| formula | symmetry | system | functional | remark | result |
|---|---|---|---|---|---|
| Si | - | Te-vacancy complex, most favourable atomic arrangement for each defect charge | DFT (r2SCAN) | - | minimum eigenvalue of the elastic dipole tensor P(q = +1), electron chemical potential at the VBM (positive for a defect that expands the host) -12.7 eV; middle of the three eigenvalues of the elastic dipole P, charge state q = +1, Fermi level pinned at the VBM, P > 0 for expansion 1.7 eV; elastic dipole tensor, max. principal value (q = +1, E$_{F}$ at VBM, > 0 for expansion) 5.7 eV |
| cubic Sc2O3 | Ia-3 | vacancy of O, net spin 0 μB at charge +2 and 1 μB at charge +1 | DFT (r2SCAN) | - | ΔQ (+2/+1) 1.99 amu^½ Å; ΔR$_{max}$ between charge states +2 and +1 0.15 Å |
| amorphous In-Ga-Zn oxide (In:Ga:Zn = 3:2:1) | - | In atom (bonded to 5 O; 2.99 Å from the defect) at interstitial H (charge +1; as a hydroxyl; nearest metals Ga at 2.2 Å, Ga at 2.4 Å, Zn at 2.5 Å, In at 3.0 Å and In at 3.0 Å) | DFT (r2SCAN) | not checked against measurements; a learned potential made the glass; without the cell's charged background, about 0.2 eV higher per unit of positive charge; with the core hole its sign may differ | initial-state indium 1s core-electron binding energy minus its mean value in the film without defects 0.77 eV; initial-state chemical shift of the In 1s XPS binding energy from the same atom's defect-free value 0.36 eV |
| gas-phase insertion reaction of SiF$_{2}$ with GeH$_{4}$ giving GeH$_{3}$SiHF$_{2}$ | - | - | transition-state theory with Eckart tunneling on ωB97M-V//ωB97X-D3(BJ) | this method missed its lab check on rates; may be far slower at low pressure | log10 of the high-pressure-limit rate constant (cm³ molecule⁻¹ s⁻¹) at 100 °C -32.7; log10 of the high-pressure-limit rate constant (cm³ molecule⁻¹ s⁻¹) at 200 °C -28.5; log10 of the high-pressure-limit rate constant (cm³ molecule⁻¹ s⁻¹) at 300 °C -25.7; log10 of the high-pressure-limit rate constant (cm³ molecule⁻¹ s⁻¹) at 400 °C -23.7 |